[RPBE//r²SCAN+rVV10] hydroxylated (101) surface of α-cristobalite SiO2 with 4.9 single silanol groups nm⁻², etch step (*O)3Si(OH) + HF(g) → (*O)3SiF + H2O(g) (HF replacing OH), 1.63 nm² surface cell (remark: not checked against measurements): adsorption energy before reaction (negative if bound) = -0.40 eV, reaction energy (from the separated reactants to the separated products) = -0.38 eV, reaction energy (from the separated reactants to the separated products, at the best site found) = -0.43 eV, reaction energy (from the separated reactants to the adsorbed products, before desorption) = -0.44 eV, desorption energy of the gaseous product = 0.07 eV
[HSE06-D3(BJ)//r²SCAN+rVV10] otherwise H-covered Si(001)-2×1 with rebonded SB steps, reaction C2H2(g) → C2H2* (addition to dangling bonds; one C atom bonds to each site) at the two atoms of the upper terrace's last dimer (bare Si and bare Si), 4.73 nm² cell (remark: not checked against measurements; one of the step's bonds has already formed): adsorption energy before reaction (negative if bound) = -0.76 eV
[HSE06-D3(BJ)//r²SCAN+rVV10] otherwise hydrogen-covered silicon (001)-(2×1) surface, reaction SbH3(g) → SbH2* + H* (dissociative adsorption; SbH2 goes to the Ge atom and H to the Si atom) at the two atoms of one dimer (bare Si and bare Ge), 2.36 nm² surface cell (remark: not checked against measurements): adsorption energy before reaction (negative if bound) = -1.07 eV, reaction energy (from the separated reactants to the product) = -2.68 eV
[rev-vdW-DF2//r²SCAN+rVV10] adsorbate-free Ge(100)-p(2×2) with tilted Ge–Ge dimers, etch step CH2F2(g) → CH2F (on 1 Ge) + F (on 1 Ge) (CH2F2 breaking its C-F bond), 1.28 nm² surface cell (remark: not checked against measurements): adsorption energy before reaction (negative if bound) = -0.26 eV, reaction energy (from the separated reactants to the product) = -1.37 eV
[ωB97M-V//r²SCAN+rVV10] otherwise H-covered 4H-SiC(000-1), reaction C2H4(g) → C2H4* (addition to dangling bonds; one C atom bonds to each site) at two neighbouring top atoms (bare C and bare C), 0.98 nm² cell (remark: not checked against measurements; a structure isn't fully relaxed; its electronic state is in doubt): adsorption energy before reaction (negative if bound) = -0.25 eV